First-principles data

LDA predicts that an isolated sheet of ordered Hf₀.₅Zr₀.₅S₂ (C2/m) (3 ML) has an ionization potential of 6.5 eV.